Q: What does r2SCAN give for the (311) facet of TiSi2-type TiGe2?
A: The surface energy per unit area is 1.32 J m-2.

Q: What does PBEsol give for Pr24Mg7Mo (P4/mmm)?
A: The shear modulus G is 18 GPa and the modulus of elasticity is 46 GPa.

Task: estimate the NEVPT2 result for Ag2HgGeSe3S (Cm).
Answer: Co(II) ⁴T1(F) d–d band energy 0.732 eV and energy of the ⁴T_1(⁴P) absorption band of Co²⁺ 2.34 eV

Q: What does r2SCAN give for Ti4C3P (R-3m)?
A: The D_calc is 4.72 g/cm³, the E_hull (compound itself excluded from the hull) is 40 meV/atom, the E_coh per atom is 6.64 eV atom⁻¹ and the density of states at the Fermi level is 0.22 per eV per atom.

Q: What does the study of a molecule's splitting in DFT (r2SCAN, on a path from the gas that only a learned potential relaxed) give for the (10-10) facet of Zr5Sn3C (P63/mcm) (remark: on (10−10))?
A: The energy barrier for dissociating gaseous H2 on the surface (r²SCAN) is 0 eV.

Q: What does r2SCAN+rVV10 give for stannite Ag2CdGeSe4?
A: The shear modulus G is 12 GPa and the modulus of elasticity is 34 GPa.

As measured, RhSn2 (CoGe2 type) has a density of 9.39 g/cm³ (low-temperature form).
Q: What does r2SCAN give for RhSn2 (Cmce)?
A: The D_calc is 9.17 g/cm³, the E_hull (compound itself excluded from the hull) is -33 meV/atom, the E_coh per atom is 4.35 eV atom⁻¹ and the density of states at the Fermi level is 0.30 per eV per atom.

Q: What does r2SCANh give for Y4Bi8Ta3SbO28 (P2/m)?
A: The computed lowest direct bandgap is 3.01 eV, the computed band gap including spin-orbit coupling is 2.37 eV, the D_calc is 8.46 g/cm³ and the E_hull (compound itself excluded from the hull) is 52 meV/atom.

Q: What does r2SCAN give for the (001) surface of Rh5InGa4 (P4/mmm)?
A: The work function is 3.70 eV.

Q: What does DD-r2SCANH with spin-orbit coupling give for Sr2HgSe3 (Cc)?
A: The E_g^dir − E_g (DD-r2SCANH) is 0.02 eV.

Task: estimate the r2SCAN result for AgAu3S2 (R-3m).
Answer: formation energy per atom -0.12 eV atom⁻¹

Task: estimate the r2SCAN result for Pr5Pb2Bi2 (Cmce).
Answer: average energy of a set of vacancies 1.54 eV

Q: What does r2SCAN give for Ti5TaC5 (C2/m)?
A: The D_calc is 6.45 g/cm³, the E_hull (compound itself excluded from the hull) is 26 meV/atom, the E_coh per atom is 7.25 eV atom⁻¹ and the density of states at the Fermi level is 0.34 per eV per atom.

Task: estimate the r2SCAN result for Pd5B2 (C2/c).
Answer: magnetic moment per atom 0.00 μB per atom

Task: estimate the r2SCAN result for the (110) facet of FePt2Cu (I4/mmm).
Answer: work function 4.63 eV

Task: estimate the r2SCAN+rVV10 result for SnSe2S (P21/m).
Answer: formation energy per atom -0.20 eV atom⁻¹

Q: What does r2SCAN0 give for Sr24Hf5SnO36 (P-3)?
A: The D_calc is 6.02 g/cm³ and the E_hull (compound itself excluded from the hull) is 63 meV/atom.

Task: estimate the r2SCAN+U result for K3MnO3 (P21/c).
Answer: formation energy per atom -1.71 eV atom⁻¹

Task: estimate the HSE06 result for Ca2Sn3O8 (C2/m).
Answer: computed lowest direct bandgap 4.60 eV and computed band gap including spin-orbit coupling 4.33 eV

Experimentally, Na2MoO4 (Fd-3m) has a density of 3.6 g/cm³ (cubic, H1_1 type).
Task: estimate the r2SCAN result for spinel Na2MoO4.
Answer: D_calc 3.69 g/cm³, E_hull (compound itself excluded from the hull) -101 meV/atom and E_coh per atom 4.97 eV atom⁻¹

Q: What does r2SCAN+D4 give for Hf3Te2 (I4/mmm)?
A: The barrier height for layer gliding is 5.32 meV Å⁻² and the sliding barrier ΔE_slide (larger value if there are two inequivalent gaps) is 5.32 meV Å⁻².

Q: What does r2SCAN give for LuPt3B (P4mm) (without spin polarization)?
A: The formation energy per atom is -0.98 eV atom⁻¹.

Task: estimate the PBEsol result for Se at infinite dilution in ScHf5N6 (C2/m).
Answer: ΔH_sol(Se on N site) 1.42 eV, solution energy of Se on the N site at saturation 3.89 eV and change in supercell volume on replacing one nitrogen atom with selenium 14.9 Å3

Task: estimate the r2SCAN result for the (110) surface of HgZnSe2 (I-42d).
Answer: surface energy per unit area 0.29 J m-2

Q: What does r2SCAN give for Gd3AsS2 (P-3m1)?
A: The D_calc is 7.33 g/cm³, the E_hull (compound itself excluded from the hull) is 6 meV/atom, the E_coh per atom is 5.58 eV atom⁻¹ and the density of states at the Fermi level is 0.38 per eV per atom.

Q: What does r2SCAN give for β-Er2Si2O7?
A: The formation energy per atom is -3.55 eV atom⁻¹.

Q: What does r2SCAN give for the (11-1) facet of ordered CuIn0.5Al0.5Se1.5S0.5 (P1)?
A: The surface energy per unit area is 0.47 J m-2.

Q: What does r2SCAN+rVV10 give for a neutral N vacancy in Ca2LaN (P4/nmm)?
A: The total magnetic moment change ΔM upon vacancy formation is -1.53 Bohr magnetons.

Q: What does r2SCAN+rVV10 give for the (310) facet of NaPaO3 (Pm-3m) (remark: perhaps lowered by a distortion)?
A: The surface energy per unit area is 1.08 J m-2.

Q: What does HSE06 give for Tm3Au3Bi4 (I-43d) (remark: 4f levels left out)?
A: The computed VBM–CBM gap is 0.64 eV.

Q: What does r2SCAN+rVV10 give for the (101) facet of La5Te5S2 (C2/m)?
A: The work function is 3.86 eV.

Task: estimate the r2SCAN+rVV10 result for CdIn2F4 (I4/mmm).
Answer: D_calc 5.43 g/cm³, E_hull (compound itself excluded from the hull) 174 meV/atom and E_coh per atom 3.45 eV atom⁻¹